Computed values

tetragonal spinel LiZnNbO4 by PBE → lattice constant a 6.136 Å, lattice constant c 8.464 Å; vs experiment: a = 6.079, c = 8.401 Å (spinel-type, tetragonal, powder)